Computed values

orthorhombic ZrOsH3 (space group Cmcm); r2SCAN+rVV10; compression modulus 170 GPa